DFT results

Q: What does r2SCAN give for 10H-SiC (P3m1) (at 300 kelvin)?
A: The frequency at 50% cumulative lattice thermal conductivity is 167 cm-1 and the frequency at 90% cumulative lattice thermal conductivity is 360 cm-1.

Q: What does r2SCAN+U+rVV10 give for CoMn$_3$O$_8$ (R$\bar{3}$m) (at 300 kelvin)?
A: The median speed of heat-carrying phonons along the lowest-κ direction is 1.7 km/s and the median phonon scattering time for heat-carrying modes in the direction of poorest heat conduction is 38 ps.

Task: estimate the r2SCAN + SOC result for holes in InAlS3 (Cmc21).
Answer: Seebeck coefficient S at T = 600 K and doping concentration 1e+18 cm⁻³ 759 uV/K, Seebeck coefficient S at T = 600 K and doping concentration 1e+19 cm⁻³ 561 uV/K, Seebeck coefficient S at T = 600 K and doping concentration 1e+20 cm⁻³ 363 uV/K and Seebeck coefficient S at T = 600 K and doping concentration 1e+21 cm⁻³ 175 uV/K

Task: estimate the r2SCAN+U and PBEsol+U result for Sr6CoRu2O12 (C2/m).
Answer: strongest infrared line wavenumber 632 cm-1, maximum IR mode intensity 4084 km/mol, infrared intensity sum 21072 km/mol and highest polar longitudinal optical phonon frequency 778 cm-1

Task: estimate the r2SCAN+rVV10 result for HgCd3S4 (P-43m).
Answer: calculated energy band gap 1.03 eV

Q: What does r2SCAN+U give for U$_2$(C$_2$O$_4$)F$_6$·2H$_2$O (C2/c)?
A: The root-mean-square displacement of uranium atoms along a at 298 K is 0.074 angstrom, the √⟨u_b²⟩ of U at 298 K is 0.082 angstrom, the root mean square atomic displacement (U, ∥ c, 298 K) is 0.069 angstrom, the root-mean-square displacement of hydrogen atoms along a at 298 K is 0.201 angstrom, the √⟨u_b²⟩ of H at 298 K is 0.175 angstrom and the root mean square atomic displacement (H, ∥ c, 298 K) is 0.169 angstrom.

Task: estimate the r2SCAN result for löllingite-type RuAs$_2$ (at 600 kelvin).
Answer: a-axis lattice thermal conductivity 16 W/m·K, b-axis lattice thermal conductivity 16 W/m·K and lattice thermal conductivity κ$_l$ in the c direction 18 W/m·K

Q: What does r2SCAN+U and HSE06 give for CuCr$_4$TiSe$_8$ (F$\bar{4}$3m)?
A: The effective e$_{33}$ along the optimum direction is 0.30 C/m², the maximum longitudinal piezoelectric coefficient d$_{33}$* is 4.5 pC/N, the largest shear piezoelectric strain coefficient is 7.8 pC/N, the magnitude of the piezoelectric charge constant under hydrostatic pressure is 0.0 pC/N, the maximum longitudinal piezoelectric voltage coefficient g$_{33}$* is 31.3 mV m/N and the largest electromechanical coupling k_t² is 0.5 %.

Task: estimate the r2SCAN + SOC result for valence-band holes in K$_2$PdP$_2$ (Cmcm) (remark: The undoped crystal's own electrons and holes change the coefficient by 10 μV/K or more up to 10¹⁸ per cm³ at 900 K, and the second set's often at heavier doping and lower temperature too. Those values hang on the gap, and on giving electrons and holes the same relaxation time. r2SCAN usually makes a gap too narrow. HSE06 gives these bands a gap of 1.77 eV).
Answer: Seebeck coefficient S at T = 600 K and doping concentration 1e+18 cm⁻³ 692 uV/K, Seebeck coefficient S at T = 600 K and doping concentration 1e+19 cm⁻³ 494 uV/K, Seebeck coefficient S at T = 600 K and doping concentration 1e+20 cm⁻³ 294 uV/K and Seebeck coefficient S at T = 600 K and doping concentration 1e+21 cm⁻³ 85 uV/K

Task: estimate the HSE06 + SOC result for electron carriers in Rb$_2$Pd$_3$S$_4$ (Fmmm).
Answer: Seebeck coefficient S at T = 600 K and doping concentration 1e+18 cm⁻³ -706 uV/K, Seebeck coefficient S at T = 600 K and doping concentration 1e+19 cm⁻³ -508 uV/K, Seebeck coefficient S at T = 600 K and doping concentration 1e+20 cm⁻³ -312 uV/K and Seebeck coefficient S at T = 600 K and doping concentration 1e+21 cm⁻³ -125 uV/K

Q: What does r2SCAN give for hexagonal La3MnAlS7 (P63)?
A: The root mean square atomic displacement (S, ∥ c, 298 K) is 0.097 angstrom and the S RMS displacement ⊥ c at 298 K is 0.093 angstrom.

Q: What does r2SCAN + SOC give for electron carriers in Mg$_2$CdZn$_2$Te$_5$ (I$\bar{4}$m2)?
A: The Seebeck coefficient S at T = 900 K and doping concentration 1e+18 cm⁻³ is -413 uV/K, the Seebeck coefficient S at T = 900 K and doping concentration 1e+19 cm⁻³ is -226 uV/K and the Seebeck coefficient S at T = 900 K and doping concentration 1e+20 cm⁻³ is -111 uV/K.

Q: What does r2SCAN+U give for BaMn(SO$_4$)$_2$ (R$\bar{3}$) (at 300 kelvin)?
A: The frequency at 50% cumulative lattice thermal conductivity is 53 cm-1 and the frequency at 90% cumulative lattice thermal conductivity is 149 cm-1.

Task: estimate the r2SCAN result for Nb$_3$Se$_4$ (P6$_3$/m).
Answer: ρ$_a$(300 K) 2600 μΩ-cm and ρ$_c$(300 K) 140 μΩ-cm

Q: What does r2SCAN give for Pb8Cd(BO3)6 (R-3)?
A: The static dielectric constant ε$_0$ is 17.4.

Q: What does r2SCAN + SOC give for holes in Zr2Ru3Sb2 (R3m) (remark: The undoped crystal's own electrons and holes change the coefficient by 10 μV/K or more up to 10¹⁸ per cm³ at 600 K and up to 10¹⁹ at 900 K, and the second set's often at heavier doping and lower temperature too. Those values hang on the gap, and on giving electrons and holes the same relaxation time. HSE06 gives these bands a gap of 1.15 eV)?
A: The Seebeck coefficient S at T = 600 K and doping concentration 1e+18 cm⁻³ is 548 uV/K, the Seebeck coefficient S at T = 600 K and doping concentration 1e+19 cm⁻³ is 373 uV/K, the Seebeck coefficient S at T = 600 K and doping concentration 1e+20 cm⁻³ is 194 uV/K and the Seebeck coefficient S at T = 600 K and doping concentration 1e+21 cm⁻³ is 68 uV/K.

Q: What does r2SCAN+U give for GaCrMoO$_6$ (P4$_2$nm)?
A: The averaged Ga self-IFC is 242 N/m, the averaged Cr self-IFC is 338 N/m, the averaged Mo self-IFC is 501 N/m and the averaged O self-IFC is 233 N/m.

Task: estimate the HSE06 + SOC result for holes in CdSc2S4 (Fd-3m).
Answer: Seebeck coefficient S at T = 300 K and doping concentration 1e+18 cm⁻³ 553 uV/K, Seebeck coefficient S at T = 300 K and doping concentration 1e+19 cm⁻³ 357 uV/K, Seebeck coefficient S at T = 300 K and doping concentration 1e+20 cm⁻³ 179 uV/K and Seebeck coefficient S at T = 300 K and doping concentration 1e+21 cm⁻³ 63 uV/K

Q: What does r2SCAN+rVV10 give for matlockite-type BaIF (P4/nmm) (remark: without LO-TO splitting)?
A: The highest phonon wavenumber at q = 0 (without LO–TO splitting) is 252 cm-1.

Q: What does r2SCAN+U give for ZnMnIrO6 (P-31c)?
A: The root mean square atomic displacement (Zn, ∥ c, 298 K) is 0.082 angstrom, the Zn RMS displacement ⊥ c at 298 K is 0.081 angstrom, the root mean square atomic displacement (Mn, ∥ c, 298 K) is 0.066 angstrom, the Mn RMS displacement ⊥ c at 298 K is 0.056 angstrom, the root mean square atomic displacement (Ir, ∥ c, 298 K) is 0.061 angstrom and the Ir RMS displacement ⊥ c at 298 K is 0.051 angstrom.

Q: What does HSE06 + SOC give for electrons in SrIr2Ge2 (I4/mmm)?
A: The Seebeck coefficient S at T = 600 K and doping concentration 1e+18 cm⁻³ is -1 uV/K, the Seebeck coefficient S at T = 600 K and doping concentration 1e+19 cm⁻³ is -1 uV/K, the Seebeck coefficient S at T = 600 K and doping concentration 1e+20 cm⁻³ is -1 uV/K and the Seebeck coefficient S at T = 600 K and doping concentration 1e+21 cm⁻³ is -1 uV/K.

Q: What does r2SCAN+U give for SrNi$_2$Fe(PO$_4$)$_3$ (Imma)?
A: The Δa/a (%) per 1% ΔV/V is 0.29, the percent change in lattice parameter b per 1% change in volume is 0.34 and the axial strain ε$_c$ (%) at a volume strain of 1% is 0.38.

Task: estimate the r2SCAN result for ZnP (P-1) (at 600 K).
Answer: lattice thermal conductivity 2.9 W/m·K, isotopically pure lattice thermal conductivity 2.9 W/m·K, lattice thermal conductivity of a polycrystal with 100 nm grains 2.0 W/m·K, phonon thermal diffusivity 1.3 mm²/s, isochoric volumetric heat capacity 2.21 MJ/(m³ K) and heat-capacity-weighted anharmonic phonon linewidth as a percentage of frequency 6.1

Task: estimate the r2SCAN + SOC result for electron carriers in W$_3$MoTe$_8$ (P$\bar{6}$m2) (remark: The undoped crystal's own electrons and holes change the coefficient by 10 μV/K or more up to 10¹⁸ per cm³ at 600 K and up to 10¹⁹ at 900 K, and the second set's often at heavier doping and lower temperature too. Those values hang on the gap, and on giving electrons and holes the same relaxation time. r2SCAN usually makes a gap too narrow).
Answer: Seebeck coefficient S at T = 900 K and doping concentration 1e+18 cm⁻³ -110 uV/K, Seebeck coefficient S at T = 900 K and doping concentration 1e+19 cm⁻³ -452 uV/K, Seebeck coefficient S at T = 900 K and doping concentration 1e+20 cm⁻³ -334 uV/K and Seebeck coefficient S at T = 900 K and doping concentration 1e+21 cm⁻³ -154 uV/K